| crystal | space group | system | method | photon energy at which the absorption coefficient reaches 10 μm⁻¹ [eV] | R(589 nm) [%] | optical constant n at 589 nm | extinction coefficient k at 589 nm | optical constant n at 193 nm | extinction coefficient k at 193 nm |
|---|---|---|---|---|---|---|---|---|---|
| Zn2La3YO8 | Amm2 | - | DFT-HSE06 | 5.897 | 13.77 | 2.180 | 0.000 | 3.048 | 0.598 |
| Ag2GaAsSe4 | I-4 | - | PBE0-1/3 | 2.878 | 25.86 | 3.069 | 0.000 | 2.248 | 1.557 |
| HgZn5S5Se | P3m1 | -2.4% uniaxial strain along [0001], other dimensions held | DFT-PBEsol | 3.072 | 23.46 | 2.864 | 0.191 | 2.399 | 1.995 |
| ZnHfN2 | I41/amd | - | RS-DDH | 3.646 | 24.78 | 2.982 | 0.000 | 2.030 | 1.922 |